Simulation summary

HSE06 gives the (001) surface of tetragonal YNbO4 [I41/a] (ending in 2 O over YNb, from the bulk band edges) a conduction band minimum below the vacuum level of 3.0 eV.
HSE06 predicts that the (110) face of orthorhombic As3 In5 S3 [Pmm2] (top layer a half layer of In, then S, from the bulk band edges) has a conduction band minimum below the vacuum level of 4.7 eV.
r²SCAN+rVV10 predicts that the (101̄1) face of hexagonal Ag1 Au1 Ba2 P2 [P6̄m2] (top layer Ba, then Au) has a vacuum work function of 1.9 eV.
r2SCAN predicts that a defect pair of a B dopant on a C site and a vanadium dopant on a Si site in 4H-silicon carbide has an acceptor ionization energy (-/0) of 1.91 eV and a (2-/-) double acceptor level above the valence band of 2.61 eV.
CCSD(T) embedded in RPA+ predicts that Fe diffusing interstitially in monoclinic zirconia (neutral charge state, unpaired electrons: 2) (remark: The region's orbitals weren't clearly set apart from the rest in both structures, so the two regions may not be alike; The program warned of embedding_open_shell_cut; this method missed its lab check) has a barrier height for (1 0 0) in-plane migration of 2.19 eV.
r2SCAN gives a random solid solution of CuAl₀.₂₅Fe₀.₇₅S₂ [I4̄2d] a mean atomic volume of 18 Å³ per atom.
r²SCAN+rVV10 with HSE06 band edges gives the point defect Zr_La in monoclinic Ag1 Ca1 La1 Te3 [P2₁/m] a zero-phonon line for hole capture in charge state 0 of 1.03 eV, a structural relaxation energy after a defect of charge 0 captures a hole of 0.24 eV, an average vibrational quantum for hole capture by a center of charge 0 of 15 meV, a lower bound on the Huang–Rhys factor S for hole capture in charge state 0 of 15.5, a classical hole capture barrier from the configuration coordinate diagram (initial charge 0) of 0.66 eV and a vertical emission energy for radiative hole capture by the 0 state of 0.79 eV.
r2SCAN predicts that the (12̄0) face of triclinic Gd4 Hf3 O12 [P1̄] (top layer O, then O, O and O) has an out-of-plane displacement of outer oxygen atoms (positive away from the slab centre) of -0.40 angstrom.
HSE06 gives the (011) face of orthorhombic B1 Cs1 Na2 O3 [Pmmn] (top layer CsNa, then O, from the bulk band edges) a conduction band minimum below the vacuum level of -1.6 eV.
HSE06 predicts that interstitial Cu in As2SO6 [P21212] has a (+/2+) double donor level above the valence band of 1.32 eV, a (+/2+) double donor level below the conduction band of 4.48 eV, a (0/+) donor level above the valence band of 3.40 eV, a donor ionization energy (0/+) of 2.39 eV, an acceptor ionization energy (-/0) of 3.61 eV and a (-/0) acceptor level below the conduction band of 2.18 eV.
r2SCAN gives the (100) face of FeSi-type manganese monosilicide (top layer MnSi, then MnSi) an out-of-plane displacement of outer silicon atoms (positive away from the slab centre) of -0.03 angstrom and an out-of-plane displacement of outer manganese atoms (positive away from the slab centre) of -0.04 angstrom.
DD-RSH-CAM predicts that the point defect Mg_Sn in cubic Mg6 O8 Sn1 [Fm3̄m] (remark: further charges may be stable; The perfect crystal gains by a distortion that a defect or a carrier set off in another calculation, so it is probably unstable at 0 K, and these numbers are for the undistorted form) has a (2-/-) double acceptor level above the valence band of 3.21 eV and a (2-/-) double acceptor level below the conduction band of 4.30 eV.
HSE06 predicts that the point defect V_S in trigonal MoSeS (molybdenum sulfide selenide) [P3̄m1] has an acceptor ionization energy (-/0) of 0.89 eV and a (-/0) acceptor level below the conduction band of 0.40 eV.
r²SCAN with HSE06 band edges predicts that the point defect Mg_Y in monoclinic La1 O12 Y7 [C2/c] (on the 4b lattice site at 0, 0.5, 0) has an acceptor ionization energy (-/0) of 1.16 eV and a (-/0) acceptor level below the conduction band of 4.41 eV.
HSE06 gives Be on Al's site next to a vacancy of Al in zinc-blende AlAs [F-43m] (remark: the host may rearrange around Be_Al–v_Al(0); Be_Al–v_Al can rearrange into a lower defect; v_Al(+1) can rearrange into a lower defect; v_Al can rearrange into a lower defect) a pair binding energy for Fermi energy at the valence band edge (positive means attraction) of 1.08 eV.
r2SCAN gives the (110) face of L12 MgAg₃ [Pm3̄m] (top layer MgAg, then 2 Ag) a vacuum work function of 3.5 eV.